First-principles data

We ran r2SCAN+D3(BJ) on Sc4Ti2MgZnN2 (I4/mmm) and found that its E_form is -1.0 eV/atom.
We ran PET-MAD-S 1.6 (machine-learned potential) on Ir3Ge (I4/mcm, No. 140) and found that its E_form is -0.1 eV/atom.
When HgAg2GeSe4 (I-42m, No. 121) is calculated with PET-OMAD-S (machine-learned potential), the E_form is 0.0 eV/atom.
When Al6P5As (C222, No. 21) is calculated with PET-MAD-S 1.6 (machine-learned potential), the E_form is -0.7 eV/atom.
We ran r2SCAN meta-GGA on Ge2Si3 (Imma) and found that its E_form is 0.0 eV/atom.
We ran PBEsol+D3 on TlNa2KBr2Cl2 (P2/m, No. 10) and found that its E_form is -1.8 eV/atom.
When TiVC (Cm) is calculated with LAK, the E_form is -0.6 eV/atom.
When FeV5 (Cmmm, No. 65) is calculated with RPA@r2SCAN, the E_form is -0.1 eV/atom.
We ran PET-MAD-S 1.6 (machine-learned potential) on Ga5InP6 (P-4m2, No. 115) and found that its E_form is -0.5 eV/atom.
When Cd2ZnO3 (Cc, No. 9) is calculated with DFT-LDA (remark: doubtful: it includes the strain energy of another functional's geometry), the E_form is -1.3 eV/atom.
When Pt4Si (I4/m, No. 87) is calculated with LAK, the E_form is -0.2 eV/atom.
When Hf3Mg2GeO10 (Cm, No. 8) is calculated with r2SCAN meta-GGA, the E_form is -3.2 eV/atom.
When Ti4NiCu3 (P4mm) is calculated with DFT-LDA (remark: doubtful: it includes the strain energy of another functional's geometry), the E_form is -0.2 eV/atom.
We ran mBEEF on Sn2GeSi5 (Pmm2) and found that its E_form is 0.1 eV/atom.
When ZnLiH3 (R-3c, No. 167) is calculated with vdW-DF2, the E_form is -0.2 eV/atom.
We ran DFT (PBEsol) on Cu2PtPd5 (I4/mmm, No. 139) and found that its E_form is -0.1 eV/atom.
We ran DFT (PBEsol) on AlIn2ScN4 (C2/m, No. 12) and found that its E_form is -0.7 eV/atom.
We ran vdW-DF-cx on Au2CuV (I-4m2, No. 119) (remark: not the ground state; doubtful: it includes the strain energy of another functional's geometry) and found that its E_form is 0.1 eV/atom.
We ran r2SCAN-L on Cd2MgBeTe2Se2 (Cmm2, No. 35) and found that its E_form is -0.7 eV/atom.
We ran DFT-LDA on In2Ga4AsP3Sb2 (C2) and found that its E_form is -0.2 eV/atom.
We ran r2SCAN meta-GGA on Cs2KRhCl6 (Fm-3m) and found that its E_form is -1.7 eV/atom.
Experimentally, ZnGeP2 (I-42d) has a formation enthalpy of -96.7 kJ/mol. When chalcopyrite-type ZnGeP2 is calculated with DFT (PBEsol), the E_form is -0.2 eV/atom.
Experimentally, ZnCu3 (phase not stated) has a formation enthalpy of -30.1 kJ/mol (298 K). We ran DFT-LDA on ZnCu3 (Pmm2, No. 25) (remark: doubtful: it includes the strain energy of another functional's geometry) and found that its E_form is -0.1 eV/atom.
We ran MS-PBEl on ScLaCS (R3m, No. 160) and found that its E_form is -1.2 eV/atom.
When Ba4N2HI (R-3m, No. 166) is calculated with r2SCAN+D3(BJ)-ATM, the E_form is -1.0 eV/atom.
We ran DFT (PBEsol) on PtPdNa2P2S8 (Fmmm, No. 69) and found that its E_form is -0.6 eV/atom.
When GaAl4P4Bi (R3m, No. 160) is calculated with PBEsol+D3(BJ) (remark: doubtful: it includes the strain energy of another functional's geometry), the E_form is -0.3 eV/atom.
When TiHfN (P4/nmm, No. 129) is calculated with HSE06 hybrid DFT, the E_form is -1.3 eV/atom.
When Sr6Te3S2Se (C2, No. 5) is calculated with SCAN+rVV10, the E_form is -2.2 eV/atom.
When YNaPoTe (R-3m, No. 166) is calculated with r2SCAN meta-GGA (remark: doubtful: it includes the strain energy of another functional's geometry), the E_form is -1.5 eV/atom.
When Bi2Ca3Sr2O2 (P-4m2, No. 115) is calculated with HSE06 hybrid DFT, the E_form is -1.8 eV/atom.
When cubic CdO2 is calculated with PBEsol+D3(BJ), the E_form is -0.8 eV/atom.